Simulation summary

1. gas-phase reaction Si(NHMe)(OMe)3 → Si(OMe)3 + NHMe: PBE0-D3(BJ) Si-L bond length in the reactant (L = leaving ligand, bound through N) 1.693 Å, sum of Wiberg-Mayer bond orders to the leaving ligand 0.86, relaxed force constant of the dissociating bond 463 N/m, q$_{Bader}$(LG), reactant (LG = leaving group) -0.77 e, electronic dissociation energy to unrelaxed fragments 457 kJ/mol
2. rutile TiO$_{2}$ supercell (8 formula units) with 4 Sc and 4 Ta substituting for Ti atoms, lowest arrangement found, stress-free, space group P-421m, the ideal rutile cell's axes a ≤ b, single domain at 0 K and fixed strain: PBEsol (remark: the same calculation in r2SCAN+rVV10 missed its lab check; undoped rutile TiO2 comes out much too soft) effective k value along b over ±1 MV/cm 38.4, induced dielectric polarization P$_{ind}$ (E ∥ b, 1 MV/cm) 3.31 μC/cm², energy-storage density W at E = 1 MV/cm (E ∥ b) 1.65 J/cm³
3. bare Pt(111), full inhibitor layer of acetylacetone (enol) (bound by Hacac → C5H7O2* + ½ H2), 1.67 nm² cell, 2.4 molecules per nm²: r²SCAN+rVV10 (remark: this method missed its lab check on layers' densities and losses; the first product reacted further) mean per-molecule reaction energy (ΔE) -1.26 eV, energy change on re-adsorption of the most loosely bound inhibitor molecule -1.03 eV
4. gas-phase reaction Sn(NHMe)4 → Sn(NHMe)3 + NHMe: a collision-limit estimate on CCSD(T)//PBE0-D3(BJ) (remark: not checked against measurements) upper bound on log10(k∞/s⁻¹) at 200 °C -10.7, upper bound on log10(k∞/s⁻¹) at 300 °C -5.4, upper bound on log10(k∞/s⁻¹) at 400 °C -1.7
5. the reaction SiH4* → SiH3* + H* on Mo(110) precovered with 6.2 Br per nm², 1.12 nm² cell: r²SCAN+rVV10//rev-vdW-DF2 (remark: the same calculation in rev-vdW-DF2 missed its lab check on clean surfaces' barriers; the clean surface's value is doubtful) ΔE$_{a}$,app (covered − clean), with gas-phase reference states 1.33 eV
6. H–Si(110) (every top-layer Si singly H-terminated), SnCl4 adsorbed, 1.25 nm² cell: r²SCAN+rVV10 change in the surface-normal dipole moment per cell on adsorption, positive if its positive end is on the vacuum side -0.02 e Å, zero-point energy (ZPE) contribution to the adsorption energy 0.01 eV, entropy change upon adsorption within the harmonic approximation, T = 250 °C, p = 1 bar -154 J/(mol K)
7. Ge vacancy near the interface of SiO2 on relaxed Si0.75Ge0.25(001), 7.9 Å into the Si0.75Ge0.25 from interface 1, at a site bonded to 1 Ge + 3 Si: HSE06 (remark: one site in one model; shallow levels aren't counted) stable charge state at the VBM of Si$_{0.75}$Ge$_{0.25}$ 1 e, q(E$_{F}$ = E$_{CBM}$), Si$_{0.75}$Ge$_{0.25}$ -2 e
8. O vacancy with added 2 H near the interface of Al2O3 on Si(001), 0.2 Å into the amorphous Al2O3 from interface 1, the upper (001) face of Si against Al2O3: HSE06 (remark: one site in one model; not checked against measurements) binding energy against dissociation into 2 free H atoms (positive = bound), with charge 0 conserved 4.83 eV, binding energy (positive if bound) relative to 2 free H atoms (Fermi level at mid-gap of Si) 4.83 eV, binding energy (positive if bound) relative to 2 free H atoms (Fermi level at the CBM of Si) 4.83 eV